First-principles data

crystal	case	functional	remark	change in E_ads with respect to the pristine surface (positive = less strongly bound) [eV]
SiH2Cl2 adsorbed on Si-terminated IrSi(011) (axes b < a < c) precovered with 8.9 Cl per nm²	1.57 nm² cell	RPBE//rev-vdW-DF2	the same calculation in rev-vdW-DF2 missed its lab check on clean surfaces; an adsorbed state may be short-lived	0.02
H2 on Ru(10-15) with 1.8 dmpd nm⁻² preadsorbed	1.69 nm² cell, dmpd: 2,4-dimethylpentadienyl	rev-vdW-DF2	this method missed its lab check on clean surfaces; an adsorbed state may be short-lived; it may split as it lands; the clean surface's cell may differ in width	0.06
adsorbed H2O on a molybdenum (321) surface already covered with 1.2 ethylbenzene molecules per square nanometer	1.67 nm² cell, PhEt: ethylbenzene	RPBE//rev-vdW-DF2	the same calculation in rev-vdW-DF2 missed its lab check on clean surfaces; the clean surface's cell may differ in width	0.11
SiH3N(CH3)2 on Si-terminated NiSi2(111) with a preadsorbed CH2CHCH2 density of 5.2 × 10¹⁴ cm⁻²	1.15 nm² cell	RPBE//rev-vdW-DF2	the same calculation in rev-vdW-DF2 missed its lab check on clean surfaces; the surface itself rearranges; the layer has a lower arrangement that the search missed; the search may have missed a lower arrangement of the layer; it binds differently on the clean surface	0.07
SiCl4 adsorbed on Ni/Si-terminated NiSi(111) precovered with 0.6 iPr-dad per nm²	1.54 nm² cell, iPr-dad: 1,4-diisopropyl-1,4-diazabutadiene	rev-vdW-DF2	this method missed its lab check on clean surfaces; the clean surface's cell may differ in width	-0.10
NH2NH adsorbed on the (211) face of iridium already covered with 1.6 cyclopentadienyl ligands per square nanometer	1.82 nm² cell	RPBE//rev-vdW-DF2	the same calculation in rev-vdW-DF2 missed its lab check on clean surfaces; the clean surface's cell may differ in width	0.15
MoCl4 on Si-terminated Mo3Si(110) with a preadsorbed N(CH3)2 density of 3.7 × 10¹⁴ cm⁻²	1.35 nm² cell	optB88-vdW//rev-vdW-DF2	the same calculation in rev-vdW-DF2 missed its lab check on clean surfaces; the layer rearranges into a higher form than its reference, and a lower one may exist; it may split as it lands; the search may have missed a lower arrangement of the layer	0.44
HI on Al-terminated RuAl(100) with 5.6 I atoms per nm² preadsorbed	1.07 nm² cell	RPBE//rev-vdW-DF2	the same calculation in rev-vdW-DF2 missed its lab check on clean surfaces; an adsorbed state may be short-lived; it binds differently on the clean surface	0.27
CH2OH adsorbed on Rh(211) precovered with 1.7 hfac per nm²	1.78 nm² cell, hfac: hexafluoroacetylacetonate	r2SCAN+rVV10//rev-vdW-DF2	the same calculation in rev-vdW-DF2 missed its lab check on clean surfaces; the layer has a lower arrangement that the search missed; the search may have missed a lower arrangement of the layer; the slab's lower magnetic state isn't used; the clean surface's cell may differ in width	-0.12
SiHI2 adsorbate on tetragonal WSi2(112) (Si termination) precovered with CH at 6.4 nm⁻²	1.24 nm² cell	RPBE//rev-vdW-DF2	the same calculation in rev-vdW-DF2 missed its lab check on clean surfaces; the surface itself rearranges; the layer rearranges into a higher form than its reference, and a lower one may exist; an adsorbed state may be short-lived	0.41
SiH2I2 adsorbed on Co/Si-terminated CoSi(100) precovered with 2.6 acac per nm²	1.56 nm² cell, acac: acetylacetonate	optB88-vdW//rev-vdW-DF2	the same calculation in rev-vdW-DF2 missed its lab check on clean surfaces; it may split as it lands; an adsorbate has partly split; an adsorbed state may be short-lived; the clean surface's cell may differ in width	1.12
SiH3Cl on Si-terminated NbSi2(10-12) with a preadsorbed CH3O density of 7.8 × 10¹⁴ cm⁻²	1.53 nm² cell	RPBE//rev-vdW-DF2	the same calculation in rev-vdW-DF2 missed its lab check on clean surfaces; the surface itself rearranges; an adsorbed state may be short-lived; it may split as it lands; it binds differently on the clean surface	0.33